Calculated properties

We ran DFT (r2SCAN) on Ni3SrO6 (Cmcm, #63) and found that its formation energy from the elements is -1.51 eV per atom.

We ran DFT (r2SCAN) on Heusler SnAg2Li and found that its formation energy from the elements is -0.19 eV per atom.